According to DFT-r2SCAN, an H interstitial defect near the Al₂O₃–GaN(0001) interface (N-face (0001̄) GaN/amorphous Al₂O₃ interface 2, 4.6 Å on the a-Al₂O₃ side, bonded to 1 O in charge state +1, to 1 Al in charge state -1) (remark: one site in one model; one charge is only metastable; its depth differs with its charge; the same calculation in HSE06 missed its lab check) has a (+1/0) charge transition level above the VBM of GaN of 3.79 eV.

At the r2SCAN-D4//ωB97X-D3(BJ) level, the gas-phase protolysis SiH2Cl2 + HI → SiHCl2I + H2 shows a molar reaction enthalpy ΔrH at T = 298 K of -67.7 kJ mol⁻¹.

At the PW6B95-D3(BJ)//ωB97X-D3(BJ) level, the gas-phase addition of H₂O to VOCl₃ to form V(OH)₂Cl₃ (remark: not checked against measurements) shows a molar reaction enthalpy ΔrH at T = 298 K of 70.6 kJ mol⁻¹.

At the B2GP-PLYP-D3(BJ)//ωB97X-D3(BJ) level, the ionizing electron–Zn(NH₂) collision yielding NH₂⁺ + Zn + 2e in the gas phase (remark: not checked against measurements) shows a thermodynamic threshold (T = 0 K) of 12.11 eV.

At the ωB97M-V/SMD//B3LYP-D4 level, the aqueous cleavage of the Si-Br bond of SiH(SiH3)2-Br (a cluster model of silicon after a halogen's etch) by HF2⁻ (3 further explicit waters, etchant at 1 mol/L, associative path) (remark: this method missed its lab check) shows an electronic complexation energy (reactant complex minus separated reactants) of -34.0 kJ mol⁻¹, a TS1 electronic energy relative to infinitely separated reactants (Si-F bond forming, H transferring) of -36.3 kJ mol⁻¹, an Eel(adduct intermediate) − Eel(separated reactants) of -78.4 kJ mol⁻¹, a second-step (Si–Br bond scission) transition-state electronic energy relative to the reactants at infinite separation of 6.7 kJ mol⁻¹ and an electronic energy of the product complex relative to the isolated reactants of -98.2 kJ mol⁻¹.

According to transition-state theory on rev-vdW-DF2//r2SCAN+rVV10, the reaction Ru(EtCp)2 → C14H17Ru* + H* (by C-H scission; Ru(EtCp)2 = bis(ethylcyclopentadienyl)ruthenium) at a full inhibitor layer of butanethiol (bound by BuSH → C4H9S* + ½ H2; 6.1 per nm²) on clean Cu(111) surface (1.48 nm² slab cell, gas phase at 10 Pa) (remark: not checked against measurements; a surface atom is drawn up, over an unknown barrier; from a constrained structure, not a true saddle; the final products' energy is unknown; with estimated vibrations) has a base-10 logarithm of the per-site net rate in s⁻¹ at 150 °C, assuming no competing reactions of -34.5, a base-10 logarithm of the per-site net rate in s⁻¹ at 250 °C, assuming no competing reactions of -28.0 and a base-10 logarithm of the per-site net rate in s⁻¹ at 350 °C, assuming no competing reactions of -23.6.

According to HSE06 (partly with r2SCAN force constants) + T-matrix and Boltzmann transport, a Ni atom occupying a C lattice site (Ni(C)) in 4H-carborundum (4H polytype, C k site, charge state +2, off-site Ni resembling an interstitial-vacancy pair, free-carrier scattering neglected, directionally averaged) (remark: the same calculation in r2SCAN missed its lab check on dopants that give free carriers; the defect's scattering is probably a little low; from a small supercell, whose images affect the defect strongly) has a kL (300 K, defect conc. 1e17 cm⁻³) of 467 W m-1 K-1, a kL (300 K, defect conc. 1e18 cm⁻³) of 436 W m-1 K-1, a phononic thermal conductivity at 300 K with 1 × 10¹⁹ defects per cubic centimetre of 312 W m-1 K-1 and a 300 K lattice thermal conductivity at a defect density of 1E20 cm-3 of 142 W m-1 K-1.

According to scalar-relativistic r2SCAN, the Ni–Cd pair (neutral atoms, isolated) (lowest-lying state found, measured from the free-atom dissociation limit) (remark: not checked against measurements) has a pair interaction energy at an interatomic distance of 0.7 Å of 608.4 eV, a pair interaction energy at an interatomic distance of 0.8 Å of 366.7 eV, a pair interaction energy at an interatomic distance of 0.9 Å of 230.5 eV, a pair interaction energy at an interatomic distance of 1 Å of 147.3 eV, a pair interaction energy at an interatomic distance of 1.1 Å of 94.50 eV and a pair interaction energy at an interatomic distance of 1.2 Å of 60.39 eV.

According to transition-state theory on ωB97M(2)//PBE0-D3(BJ) with Lindemann falloff, the gas-phase reaction SiBr3CH3 → SiBr2CH2 + HBr (remark: the same calculation in ωB97M-V missed its lab check on main-group rates) has a log10 of the rate coefficient in s⁻¹ at 300 °C with N₂ as bath gas at 100 Pa of -16.4.

At the rev-vdW-DF2 level, 5-atom tungsten nucleus on α-cristobalite SiO₂(101) bearing 4.9 single (non-geminal) silanols per nm² (most favorable adsorption geometry found, cluster unreacted with the surface) (remark: the same calculation in r2SCAN+rVV10 missed its lab check; may include a change of the surface itself; rests on an intact structure that is metastable against reacting with the surface) shows a per-atom dissociation energy of the supported cluster into isolated adatoms of 4.56 eV, a formation energy per metal atom (reference: bulk metal) of 3.57 eV, a cluster binding energy per atom with respect to atoms in vacuum (> 0 if bound) of 5.16 eV and an energy to split into supported clusters of 3 and 2 atoms of 7.07 eV.

At the DFT-HSE06 level, N_O with added H near the a-HfO₂/a-In₃GaZn₂O₈ interface (6.4 Å into the a-In₃GaZn₂O₈ from interface 1) (remark: one site in one model; includes a wider rearrangement of the stack; the passivant doesn't stay bonded at the defect; not checked against measurements) shows a passivation energy with respect to molecular H₂ for EF at midgap of amorphous In₃GaZn₂O₈ (exothermic < 0) of -2.05 eV.

According to r2SCAN-D4/SMD//B3LYP-D4, the oxidation of the Si–Ge bond in SiGe (modeled by the cluster SiH₂(GeH₃)-GeH₃) by H₂O₂ combined with HCl in aqueous solution (concerted oxidation pathway, 3 extra explicit waters, 1 mol L⁻¹ pre-associated etchant) (remark: this method missed its lab check; ωB97M-V's barriers for Ge and SiGe are far above those from measured etch rates) has a Δ‡G at 25 °C (greatest increase from the reactants or any preceding local minimum) of 86.1 kJ mol⁻¹ and a log₁₀(k_TST/s⁻¹) per bond (25 °C, [preassociated etchant] = 1 M) of -2.3.

According to LAK, oxygen vacancy in TiN(001)/amorphous HfO₂/TiN(001) capacitor stack with 5.2 nm⁻² of additional oxygen (2.1 angstrom from the electrode's outer atomic plane at interface no. 2, bonding partners 2 Hf and 1 Ti, 8.6×10¹³ per square centimetre) (remark: one site in one model; includes another atom's leaving its site) has a number of electrons the electrode gains from the defect, from Bader analysis of 0.82.

According to rev-vdW-DF2, Ta_4 on bare Si(100)-p(2×2) with tilted (buckled) dimers (most favorable adsorption geometry found, cluster unreacted with the surface) (remark: the same calculation in r2SCAN+rVV10 missed its lab check; may include a change of the surface itself; an atom lies within the surface; rests on an intact structure that is metastable against reacting with the surface; the flat form isn't level) has an energy cost of splitting off one atom as an isolated adatom of 1.59 eV.

According to scalar-relativistic Hartree-Fock, an isolated pair of neutral Kr and W atoms (lowest electronic state found, relative to the separate atoms) (remark: not checked against measurements; lacks spin-orbit coupling, which matters here) has a pair interaction energy at an interatomic distance of 1.1 Å of 151.3 eV, a pair interaction energy at an interatomic distance of 1.2 Å of 101.4 eV, a pair interaction energy at an interatomic distance of 1.3 Å of 68.91 eV, a pair interaction energy at an interatomic distance of 1.4 Å of 47.18 eV, a pair interaction energy at an interatomic distance of 1.5 Å of 32.68 eV and a pair interaction energy at an interatomic distance of 1.6 Å of 22.85 eV.

At the ωB97M-V//ωB97X-D3(BJ) level, gaseous Sb(SH) (name: (sulfanyl)antimony) shows a lowest-energy spin multiplicity of 3.

According to rev-vdW-DF2, the reaction SiCl3I* → SiCl3* + I* on Si-terminated C54-TiSi2(111) (remark: not checked against measurements) has a ΔEr (each adsorbed species calculated separately) of -1.13 eV.

According to harmonic transition-state theory on rev-vdW-DF2, the reaction cyclo[CH(SiI₃)CHCHCHCH]* → (Cp)* + SiI₃* on Si-terminated CoSi₂(111) (remark: this method missed its lab check on barriers) has a lg(k_fwd/s⁻¹) at 200 °C of 3.5, a lg(k_fwd/s⁻¹) at 300 °C of 5.4, a lg(k_fwd/s⁻¹) at 400 °C of 6.8, a 300 °C reverse rate constant per site at unit coverages, log10(k/s⁻¹) of -2.6 and a log10 of the probability of reaction per surface impingement from the gas at 300 °C of -4.8.

According to B3LYP-D4/C-PCM with no outer waters, [Ca(H₃SiO₄)(H₂O)₆]+ in aqueous media (pentagonal bipyramidal, singlet, ligand bound by 1 O, protonated at O ×3; ligand, in any protonation state: silicate) has a harmonic wavenumber of the highest-frequency mode of 3855 1/cm.

At the DFT (LDA) level, a TiO₂/SiO₂ superlattice (anatase structure, (100) orientation) (1 and 1 cation planes in turn, stress-free, space group P21/m, the ideal anatase cell's axes, single domain at 0 K and fixed strain) (remark: the same calculation in r2SCAN+rVV10 missed its lab check) shows an effective dielectric permittivity across the layers for a field swing of ±1 MV/cm of 14.3, a polarization change ΔP⊥ under 1 MV/cm applied normal to the layers of 1.18 μC/cm² and a stored energy density U at 1 MV/cm along the stacking direction of 0.59 J/cm³.

At the optB88-vdW//rev-vdW-DF2 level, the reaction Mo(N(CH3)2)2* + H* → Mo(N(CH3)2)* + HN(CH3)2* on Si-terminated tetragonal MoSi2(112) (remark: the same calculation in rev-vdW-DF2 missed its lab check) shows a ΔE‡ from the separately adsorbed reactants of 1.78 eV.

According to HSE06-D3(BJ)//r2SCAN+rVV10, the reaction La(OCH3)2* + F* → La vacancy + LaF(OCH3)2(g) at a top La atom (originally bonded to 9 F) on (0001)-oriented LaF₃ surface (A = 1.33 nm² per surface cell) (remark: not checked against measurements) has a desorption energy of the volatile etch product of 6.15 eV.

At the ωB97M-V//ωB97X-D3(BJ) level, electron-impact ion-pair formation from gas-phase SiH₃(NiPr₂) giving SiH₂(NiPr₂)⁺ and H⁻ (remark: not checked against measurements) shows a thermodynamic threshold (T = 0 K) of 8.95 eV.

At the ωB97M-V//r2SCAN+rVV10 level, the reaction HfCl4 → HfCl3* + Cl* (dissociative adsorption) on clean (0001) face of β-Si₃N₄ (lateral cell area of 1.50 nm²) (remark: not checked against measurements; other bonds change too) shows a reaction energy with the separated reactants as the zero of energy, to the product of -6.04 eV.

At the optB88-vdW//rev-vdW-DF2 level, the decomposition of chemisorbed or physisorbed Al(CH₃)Cl to surface-bound Al(CH₃) and Cl on Al/Ni-terminated NiAl(110) (remark: the same calculation in rev-vdW-DF2 missed its lab check; no saddle was found on the path; the top lies below the separated reactants or products) shows a forward barrier on the proposed reaction coordinate, measured from the adsorbed reactant of 0.44 eV.

According to ωB97M-V/SMD//B3LYP-D4 with no outer waters, the aqueous conversion of [Co(C2H3O3)(H2O)4]⁺ (octahedral, quartet, ligand bound by 1 alcohol OH and 1 carboxyl O, protonated at coordinated alcohol O) to [Co(C2H3O3)(H2O)3]⁺ (trigonal bipyramidal, quartet, ligand bound by 1 alcohol OH and 1 carboxyl O, protonated at coordinated alcohol O) (balanced by liquid water; ligand, in any protonation state: glycolate) (remark: not checked against measurements) has a standard Gibbs free energy change at 25 °C of 17.8 kJ mol⁻¹.

At the harmonic transition-state theory on r2SCAN+rVV10//rev-vdW-DF2 level, *BHCl₂ → *BCl₂ + *H over Rh(211) (remark: the same calculation in rev-vdW-DF2 missed its lab check on barriers; the slab's lower magnetic state isn't used) shows a lg(k_fwd/s⁻¹) at 200 °C of 12.5, a lg(k_fwd/s⁻¹) at 300 °C of 12.7, a lg(k_fwd/s⁻¹) at 400 °C of 12.8, a 300 °C reverse rate constant per site at unit coverages, log10(k/s⁻¹) of 9.1 and a log10 of the probability of reaction per surface impingement from the gas at 300 °C of 0.0.

At the DD-r2SCAN level, a Ni atom occupying a Ge lattice site (Ni(Ge)) in rutile germanium(IV) oxide (P4₂/mnm) (ground-state structure at each charge state q) (remark: the supercell may bias an open shell's anisotropy; not checked against measurements) shows a rate of change of the formation energy with equibiaxial tensile strain in (001), charge -1, Fermi level at the top of the valence band of -100 meV/% and a slope of defect formation energy vs. tensile strain, uniaxial stress along [100], charge -1, Fermi level at the valence band edge of -26 meV/%.

According to RPBE, the bcc Mo(110) / Al4-terminated Pnma Al3Ni(011) junction (lower crystal first, 8:1 ratio of surface cells, max. strain 2.2%, 12° between close-packed directions of adjacent crystals) (remark: the same calculation in r2SCAN missed its lab check; an idealized interface) has an adhesion work of Al₃Ni atop Mo of 3.16 J/m².

At the one-shot HSE06 on r2SCAN+rVV10 orbitals and geometries level, a free-standing (110) film of 2 cation layers cut from tetragonal (P42/nmc) Hf0.5Zr0.5O2 (indexed on a 3.6 × 3.6 × 5.2 Å cell, Hf and Zr in alternate planes, in-plane lattice relaxed, with areas as cut, bare, held to its symmetry) (remark: not checked against measurements; the film left that phase as it relaxed, and what it became depends on the search; the k-mesh can miss a band edge) shows an E_vac − E_VBM averaged over both surfaces of 8.57 eV, an EA (average of both surfaces) of 5.99 eV and a calculated electronic band gap (counting any surface states) of 2.58 eV.

According to ωB97M-V/SMD//B3LYP-D4, the aqueous cleavage of the Si-O bond of SiF3-OGe(OH)3 (a cluster model of SiGe's oxide) by H3PO4 (3 further explicit waters, etchant at 1 mol/L, associative path) (remark: this method missed its lab check) has an electronic complexation energy (reactant complex minus separated reactants) of -54.7 kJ mol⁻¹, an Eel(TS1, Si-O formation) − Eel(separated reactants) of -59.3 kJ mol⁻¹, an electronic energy change from the separated reactants to the first intermediate (adduct) of -70.8 kJ mol⁻¹, a relative electronic energy of TS2 (Si–O bond forming, separated reactants = 0) of -54.3 kJ mol⁻¹, a ΔEel(separated reactants → adduct IM2) of -70.5 kJ mol⁻¹ and an electronic energy of the third saddle point (H transfer) relative to the separated-reactant limit of -57.2 kJ mol⁻¹.

According to PBE0-D3(BJ), gaseous In(OMe) has a dipole moment of 1.55 D, a HOMO energy level of -6.70 eV, a calculated E_LUMO − E_HOMO of 5.36 eV, a zero-point energy (ZPE) of 104.7 kJ mol⁻¹, a standard absolute molar entropy, 298 K of 306 J/(mol K) and a strongest IR band position (harmonic) of 1162 1/cm.